We ran ωB97X-D3(BJ) on gaseous SiH2(OEt)2⁺ (doublet, cation of: diethoxysilane) and found that its lowest Hirshfeld spin population on one ethoxo ligand is 0.00 and its highest Hirshfeld spin population on one ethoxo ligand is 0.90.
We ran DFT-HSE06 on the V_O–Y_Hf complex in monoclinic hafnium(IV) oxide (charge 0, spin 1/2, on the O site with 3 Hf at a mean 2.08 Å, about C1 symmetry, nucleus: Hf with 7 O at 2.04 to 2.25 Å, 3.38 Å from the atom with the most spin) (remark: hardly checked against measurements for such a metal; the orbital term is left out, and may be large; the isotropic part lacks core polarization) and found that its ¹⁷⁷Hf isotropic hyperfine parameter a_iso is 16.1 MHz and its axial hyperfine constant b of hafnium-177 with A∥ = a + 2b is 0.44 MHz.
When Al_i in tetragonal Os2Al3 [I4/mmm] is calculated with PBEsol + defect scattering theory (remark: not checked against measurements; may not be converged with the cell's size; a host atom left its site as it relaxed; spin-orbit coupling would change it), the Tr(Δρ_0)/(3c) (c → 0) is 35.3 μΩ cm per at.%.
When a coherently strained Pt film on bare MgO(100) (1 monolayer) is calculated with r2SCAN+rVV10, the Φ is 5.37 eV, the closest film–substrate contact to O, first film layer is 2.27 Å, the atoms-in-molecules (AIM) charge per atom of the first layer is -0.19 e, the absolute Hirshfeld spin moment per atom of the top layer is 0.81 Bohr magnetons and the top-layer d-band center, ε_d − E_F is -1.83 eV.
We ran unimolecular rate theory on ωB97M-V//PBE0-D3(BJ) on gaseous Ru(CH2CHCHCH2)(PhEt) (10 Pa in 100 Pa of N2, PhEt: ethylbenzene) (remark: this method missed its lab check on main-group rates; unsure, as CCSD(T) disagrees) and found that its log10 of the upper-bound overall first-order rate of one-step unimolecular decomposition in s⁻¹ at 100 °C is -22.2, its log10 of the upper-bound overall first-order rate of one-step unimolecular decomposition in s⁻¹ at 200 °C is -13.3, its log10 of the upper-bound overall first-order rate of one-step unimolecular decomposition in s⁻¹ at 300 °C is -7.5, its log10 of the upper-bound overall first-order rate of one-step unimolecular decomposition in s⁻¹ at 400 °C is -3.5 and its lower bound on the temperature at which the total one-step unimolecular decomposition rate reaches 0.01 s⁻¹ is 445 °C.
When the reaction SiH3CH3(g) → SiH3* + CH3* (dissociative adsorption; the two halves go to the two atoms of one dimer) at whichever two nearby dimer atoms give the lowest path (bare Si and bare Si) on 2×1 reconstruction of the clean Si(001) surface (2.36 nm² supercell) is calculated with transition-state theory on HSE06-D3(BJ)//r2SCAN+rVV10 (remark: r2SCAN+rVV10 missed its lab check on barriers), the log10[k(800 °C)/s⁻¹], starting from the adsorbed state is 6.1 and the log10[k(1000 °C)/s⁻¹], starting from the adsorbed state is 7.0.
When (tert-butyl)phosphine adsorbed on amorphous SiO2 with 4.1 OH per 100 Å² of surface (surface cell area 1.45 nm², p = 10 Pa) is calculated with transition-state theory on r2SCAN+rVV10 (remark: not checked against measurements; one patch of a glass that a learned potential made; the slab has a lower form), the log10 θ_eq of the intact molecule at 250 °C, neglecting reactions is -5.3.
We ran HSE06 on r2SCAN+rVV10 geometries on t-phase Hf0.5Zr0.5O2 (P42/nmc) with 6.25% Al (cation-site basis) and 1.56% compensating O vacancies (O-site basis) (epitaxially strained to the (111) plane of the polar phase at +2% biaxial strain, in its own lowest-energy orientation, single Hf15Zr15Al2O63 SQS) (remark: not checked against measurements; the tetragonal cell is distorted, and is tetragonal only on average) and found that its highest occupied state relative to that of the polar Pca2_1 film (anion alignment) is -0.10 eV and its lowest unoccupied level relative to that of the polar Pca21 film, aligned at the anions is 0.46 eV.
We ran r2SCAN-D4//rev-vdW-DF2 on gaseous AlC4H12N in the saturated vapor over solid Al2(NEt2)2H4 (molecular crystal, sp. gr. P21/c, Z(primitive) = 2) (remark: the same calculation in rev-vdW-DF2 missed its lab check on differences between like compounds; melting and decomposition are ignored; this method overstates metal-organics' vapor pressures, on average over tenfold; a very soft mode may overstate the entropy and pressure) and found that its molar fraction at a saturation vapour pressure of 1 Torr is 6.8e-14.
When an In atom (bonded to 5 O; 3.48 Å from the defect) at interstitial H (charge +1; as a hydroxyl; nearest metals In at 2.6 Å, In at 2.7 Å, In at 2.7 Å, In at 2.8 Å and In at 3.0 Å) in indium zinc oxide (amorphous, 5 In per 1 Zn) is calculated with DFT-r2SCAN (remark: not checked against measurements; a learned potential made the glass; without the cell's charged background, about 0.2 eV higher per unit of positive charge; with the core hole its sign may differ), the In 1s BE shift (initial state only) vs. mean In BE of the defect-free film is 0.53 eV and the initial-state In 1s core-level binding energy shift relative to the same atom in the defect-free structure is -0.05 eV.
We ran ωB97M-V//ωB97X-D3(BJ) on gaseous GaF2(py) (name: difluoro(pyridine)gallium) (remark: not checked against measurements) and found that its adiabatic electron affinity EA_ad (anion fragments into a weakly bound complex) is 2.32 eV.
When P_i in α-gallium sesquioxide [R-3c] is calculated with r2SCAN with HSE06 band edges (remark: a lower state may be missing), the highest stable charge q is 5 e and the minimum stable charge q_min is 0.00 e.